DFT results

## (101)-oriented α-cristobalite SiO2 with a single-silanol surface concentration of 4.9 × 10¹⁴ cm⁻², surface O atom (bonded to Si, and to Mo of the adsorbate; 0.3 Å below the adsorbate-free surface's top heavy atom) beside the adsorbed product of the step O-MoCl4* + H2O2 → O-MoCl3(OOH)* + HCl (earlier: MoCl5 binds at O-H and loses Cl as HCl), coverage 0.61 × 10¹⁴ cm⁻²
r²SCAN+rVV10 results
remark: the product may have lower forms
O–Si bond length: 1.66 angstrom
O(surface)-Mo(adsorbate) bond distance: 1.83 angstrom